First-principles data

PBE0-D3(BJ)//ωB97X-D3(BJ) gives the gas-phase ion-pair formation e⁻ + Hf(tBu)Cl3 → HfCl3⁻ + tBu⁺ + e⁻ (remark: not checked against measurements) a thermodynamic energy threshold E$_{thr}$ at 0 K of 8.40 eV.